DFT results

| Crystal | Symmetry | Case | Functional | Result | measured |
|---|---|---|---|---|---|
| layered perovskite Sr2Nb2O7 | Cmc21 | uniaxially strained by -2% along [100] | HSE | calculated minimum direct band gap 4.604 eV | unstrained Sr2Nb2O7 (layered perovskite, Cmc21): band gap = 3.9 eV |
| CoCu2 | P-3m1 | -3% biaxial strain in the (0001) plane | r²SCAN | density of states N(E) averaged over approximately EF ± 0.2 eV 0.502 states/eV per atom; Fermi velocity averaged over the Fermi surface 5.759 10⁵ m/s; DOS spin polarization near EF -48.22 %; largest on-site spin moment 1.915 Bohr magnetons | - |
| C6N4 | P-43m | - | HSE06+D3(BJ) | calculated minimum direct band gap 5.480 eV; VRH shear modulus G 371.1 GPa; Hill-averaged Young's modulus 821.2 GPa; relative energy vs. the P21/c polymorph -378.4 meV atom⁻¹; Poisson's ratio from the Hill-averaged bulk and shear moduli 0.106; polycrystalline longitudinal sound velocity 15.83 km/s | - |
| Pt2CoPdNi4Si4 | Amm2 | +0.5% biaxial strain in the (001) plane | r²SCAN | calculated bandgap 0.00 eV | - |
| PdPt3In4 | Im-3m | uniaxially strained by +1.5% along [110] | SCAN+rVV10 | density of states N(E) averaged over approximately EF ± 0.2 eV 0.320 states/eV per atom | - |
| MgNb2S4 | Pnnm | - | HSE | unit cell dimension a 5.751 Å; cell parameter along the b axis 12.89 Å; unit-cell parameter c 3.354 Å; mass per unit volume 4.521 g/cm3; mean NN distance 2.470 Å | - |
| Hf2ZrV3N6 | P-62m | - | GGA-PBEsol | density of states N(E) averaged over approximately EF ± 0.4 eV 0.509 states/eV per atom | - |
| PbGe2Cl6 | C2/m | -3% uniaxial strain along [100] | HSE06+BSE | index of refraction at 589 nm (excitons included) 2.205 | - |
| ordered CuNbSe0.5S2.5 | Cm | - | GGA-PBEsol | density of states N(E) averaged over approximately EF ± 0.2 eV 0.075 states/eV per atom | - |
| B5PAs2Sb2 | I-4m2 | - | GGA-PBEsol | elastic constant C13 70.30 GPa; elastic constant C33 249.2 GPa; elastic constant C44 126.7 GPa; Poisson's ratio from the Hill-averaged bulk and shear moduli 0.168; empirical Vickers hardness estimate 16.55 GPa; polycrystalline longitudinal sound velocity 7.154 km/s | - |
| RuCu7 | Fm-3m | - | PET-OMat-S (machine-learned potential) | polycrystalline longitudinal sound velocity 4.858 km/s; isotropic aggregate VS 2.283 km/s; ΘD (elastic) 332.1 K | - |
| K2PbI4 | Imma | - | PET-OMat-S (machine-learned potential) | mean atomic volume 44.9 Å³/atom | - |